Calculated properties

With GGA-PBEsol, we obtain for ScMn2 (space group Fd-3m) an electronic DOS in a window of about ±0.2 eV centered on the Fermi energy of 1.286 states/eV per atom and a spin polarization near the Fermi level of 21.55 %.
Calculations on TiNiCu2 (space group F-43m) with MS1 yield an electronic DOS in a window of about ±0.2 eV centered on the Fermi energy of 0.732 states/eV per atom, an average v_F of 3.769 10⁵ m/s and an energy difference ΔE with respect to the P4/nmm phase of 22.42 meV atom⁻¹.
Calculations on Cu2GaAlO2Se2 (space group C2) with GGA-PBEsol yield an electronic DOS in a window of about ±0.2 eV centered on the Fermi energy of 0.060 states/eV per atom.
Calculations on Ni3Co2 (space group C2/c) with HSEsol yield an electronic DOS in a window of about ±0.2 eV centered on the Fermi energy of 0.283 states/eV per atom, a spin polarization near the Fermi level of -28.18 % and a largest local magnetic moment (spin contribution) of 2.146 μ_B.
Calculations on Sr2Au3AlPb4 (space group P-4m2) with GGA-PBEsol yield an electronic DOS in a window of about ±0.2 eV centered on the Fermi energy of 0.379 states/eV per atom.
Calculations on InB3NP3 (space group Pm) (on the lattice of GaB3NP3) with BEEF-vdW yield an electronic DOS in a window of about ±0.2 eV centered on the Fermi energy of 0.160 states/eV per atom.
Calculations on MgFe4Ga3 (space group R-3m) (at 8 GPa) with r²SCAN yield an electronic DOS in a window of about ±0.2 eV centered on the Fermi energy of 1.034 states/eV per atom, a spin polarization near the Fermi level of -69.83 % and a largest local magnetic moment (spin contribution) of 2.320 μ_B.
Calculations on PtCu3Al6 (space group P3m1) with vdW-DF-C09 yield an electronic DOS in a window of about ±0.2 eV centered on the Fermi energy of 0.283 states/eV per atom.
Calculations on Hf4TiC5 (space group R-3m) with GGA-PBEsol yield an electronic DOS in a window of about ±0.2 eV centered on the Fermi energy of 0.152 states/eV per atom.
With MS1, we obtain for FeIr4Ni4 (space group I4/mmm) an electronic DOS in a window of about ±0.2 eV centered on the Fermi energy of 0.939 states/eV per atom, a spin polarization near the Fermi level of 5.23 % and a largest local magnetic moment (spin contribution) of 2.627 μ_B.
With r²SCAN, we obtain for Pd2Al (space group I4/mcm) an electronic DOS in a window of about ±0.2 eV centered on the Fermi energy of 0.347 states/eV per atom.
Calculations on Mo2Ir3Co3 (space group Pm) (+0.5% uniaxial strain along [100]) with GGA-PBEsol yield an electronic DOS in a window of about ±0.2 eV centered on the Fermi energy of 0.819 states/eV per atom, a spin polarization near the Fermi level of 6.67 %, a largest local magnetic moment (spin contribution) of 0.596 μ_B, a ΔE vs. the undeformed cell of 0.404 meV atom⁻¹ and a uniaxial stress σ (positive in tension) of 2.142 GPa.
With HSE, we obtain for La2Pd4Pt2In (space group C2/m) an electronic DOS in a window of about ±0.2 eV centered on the Fermi energy of 0.319 states/eV per atom.
Calculations on CuZnGa2 (space group Cmcm) with HISS yield an electronic DOS in a window of about ±0.2 eV centered on the Fermi energy of 0.241 states/eV per atom.
With r²SCAN, we obtain for Y3Au (space group Cmcm) an electronic DOS in a window of about ±0.2 eV centered on the Fermi energy of 1.385 states/eV per atom.
Calculations on NbSSe (space group P3m1) with r2SCAN+D3(BJ) yield an electronic DOS in a window of about ±0.2 eV centered on the Fermi energy of 0.916 states/eV per atom.
With GGA-PBEsol, we obtain for BaCaTa2O6 (space group P4/mmm) (on the lattice of BaSrTa2O6) an electronic DOS in a window of about ±0.2 eV centered on the Fermi energy of 0.243 states/eV per atom.
With WC, we obtain for Ag2CuIn2 (space group C2/m) an electronic DOS in a window of about ±0.2 eV centered on the Fermi energy of 0.295 states/eV per atom.
Calculations on TaRhAl5 (space group P4/mmm) (on the lattice of ZrRhAl5) with HSEsol yield an electronic DOS in a window of about ±0.2 eV centered on the Fermi energy of 0.340 states/eV per atom.
With GGA-PBEsol, we obtain for Sc4SnSe3 (space group Cmmm) (-2.25% biaxial strain in the (010) plane) an electronic DOS in a window of about ±0.2 eV centered on the Fermi energy of 0.456 states/eV per atom, a ΔE vs. the undeformed cell of 15.28 meV atom⁻¹ and an average in-plane stress (tensile positive) of -5.540 GPa.
With r2SCAN+rVV10, we obtain for TaMo2W3Al2 (space group C2) an electronic DOS in a window of about ±0.2 eV centered on the Fermi energy of 0.296 states/eV per atom.
With r2SCAN-L, we obtain for CaAgO2 (space group P4/mmm) an electronic DOS in a window of about ±0.2 eV centered on the Fermi energy of 0.350 states/eV per atom and an average v_F of 5.315 10⁵ m/s.
With LDA, we obtain for HfZrSiP (space group P-6m2) an electronic DOS in a window of about ±0.2 eV centered on the Fermi energy of 0.638 states/eV per atom.
With r²SCAN, we obtain for NbRu5Si4 (space group P4/mmm) an electronic DOS in a window of about ±0.2 eV centered on the Fermi energy of 0.353 states/eV per atom.